Simulation summary

Crystal, Case, Theory, Remark, Gallium 2p3/2 ionisation energy referred to the adsorbate-free surface's vacuum level after calibration against a single measured line [eV]
bare GaAs(110), "surface Ga atom (bonded to 3 As, and to Cl of the adsorbate; 0.2 Å below the adsorbate-free surface's top heavy atom) beside reacted SiCl4 (split into Cl3Si (on As) and Cl (on Ga)), coverage 0.74 per nm²", r²SCAN ΔSCF on r²SCAN+rVV10 geometries, "its lab check passed, but had no case like this; its calibration, in a metal, may not carry over; other products may be lower", 1122.00